Simulation summary

Crystal, Symmetry, Case, Functional, Result
triclinic Mg2Zn2Si4P3N5, "P1, No. 1", -2% uniaxial strain along [100], PBE, a 5.252 Å; lattice parameter b 6.029 Å; lattice parameter c 6.947 Å; D_calc 3.434 g/cm³; mean nearest-neighbour distance 1.940 Å; minimum first-shell coordination distance d_min of P 2.218 Å
cubic ZnFe2Se4, "Fd-3m, No. 227", spins alternating (001) planes, PBE, a 10.25 Å; D_calc 6.087 g/cm³; mean nearest-neighbour distance 2.425 Å
rhombohedral LaSb2FeO6, "R3, No. 146", -, PBEsol, a 5.955 Å; D_calc 6.080 g/cm³; mean nearest-neighbour distance 2.054 Å
tetragonal ThSbTe, "P4/nmm, No. 129", -, r2SCAN, a 4.451 Å; lattice parameter c 9.172 Å; D_calc 8.799 g/cm³; mean nearest-neighbour distance 3.242 Å; minimum first-shell coordination distance d_min of Te 3.299 Å; maximum distance from Te to its first-shell neighbors 3.367 Å